Computed values

HSE06 run on Mo₄GeC₂As (space group P6̄m2), keeping the Cr₄GeC₂As lattice finished: theoretical band gap = 0.00 eV
PBEsol run on cubic SnK₂Cl₆, uniaxial strain ε = -0.75% along [110] finished: theoretical band gap = 2.32 eV
PBEsol run on CuCo₃ (space group P6̄m2), ε_biax = +1.6% in the (0001) plane finished: perpendicular strain ε⊥ along the (0001) normal = -1.022 %
HSE06 run on SiSn (space group P3m1), ε_biax = -0.75% in the (0001) plane finished: theoretical minimum direct band gap = 1.161 eV
mBEEF run on TiHfSi (space group P4/nmm) finished: formation energy from the elements = -0.40 eV atom⁻¹
PBEsol run on PdNiPt₈La₂ (space group P6/mmm), ε_biax = +2% in the (101̄0) plane finished: DOS near EF (about ±0.4 eV) = 0.742 states/eV per atom, strain-induced change in total energy = 13.58 meV/atom, average of the two in-plane principal stresses (tension taken as positive) = 5.840 GPa
r2SCAN run on CoFe₃S₆ (space group R3̄) finished: theoretical band gap = 0.00 eV
HSE06+D3(BJ) run on MoVS₂Se₂ (space group R3m) finished: total magnetic moment per atom = 0.17 μB/atom
PBEsol run on Pb₄Cu₂VZr (space group P4mm) finished: formation energy from the elements = 0.19 eV atom⁻¹
SevenNet-l3i5 (machine-learned potential) run on Au₄RhSc₅ (space group P4/mmm) finished: elastic constant C44 = 32.92 GPa, Voigt-Reuss-Hill Poisson ratio ν_VRH = 0.399, polycrystalline longitudinal sound velocity = 3.889 km/s, shear sound speed (polycrystalline) = 1.598 km/s, θD^el = 200.6 K
PET-MAD-S 1.6 (machine-learned potential) run on Ba₄SbTe₂I (space group I4/mmm) finished: formation energy from the elements = -1.96 eV atom⁻¹
SevenNet-0 (machine-learned potential) run on Mn7Co (space group R-3m) finished: elastic constant C11 = 244.1 GPa, elastic constant C12 = 154.3 GPa, elastic constant C13 = 127.4 GPa, elastic constant C33 = 314.9 GPa, elastic constant C44 = 17.01 GPa
PBEsol run on CoIr₅ (space group Cmmm) finished: lattice constant a = 3.784 Å, cell length b = 11.34 Å, cell length c = 3.771 Å, crystallographic density Dx = 20.94 g/cm3, mean NN distance = 2.651 Å
PET-MAD-S 1.6 (machine-learned potential) run on InBi3Se2Te4 (space group Imm2) finished: formation energy from the elements = -0.15 eV atom⁻¹
HSE06 run on NbCr3Al2C2 (space group P3m1), -3% biaxial strain in the (0001) plane finished: strain-induced change in total energy = 28.28 meV/atom, average of the two in-plane principal stresses (tension taken as positive) = -13.52 GPa
HSE06 run on SnCuAuTe₃ (space group P2₁/m) finished: DOS near EF (about ±0.4 eV) = 0.359 states/eV per atom
HSE06+BSE run on Mg₂PbCl₆ (space group P3̄1m) finished: median optical transition energy E_med = 6.881 eV
r2SCAN run on AgCa₂LiCl₆ (space group R3), under 1 GPa finished: CBM effective mass = 0.53 m_0
PET-OMat-S (machine-learned potential) run on Pt₉CoW₂ (space group P4/mmm) finished: bulk modulus K = 238 GPa
PET-OMat-S (machine-learned potential) run on Al₄Ga₃LiCa₂ (space group P4̄m2) finished: lowest Γ-point phonon frequency excluding acoustic modes (imaginary reported as negative) = 62.44 cm^-1
SevenNet-0 (machine-learned potential) run on IrTa₇ (space group Pm3̄) finished: bulk modulus K = 219 GPa
HSE06 run on ZnCd₂MgTe₄ (space group R3m), ε_biax = -0.75% in the (0001) plane finished: theoretical band gap = 1.75 eV
LDA run on Au₂MgSiS₂Se₂ (space group C2) finished: volume per atom = 21.0 Å3/atom
r2SCAN+D3(BJ) run on PI5 (space group P4/nmm), at 8 GPa finished: volume per atom = 30.8 Å3/atom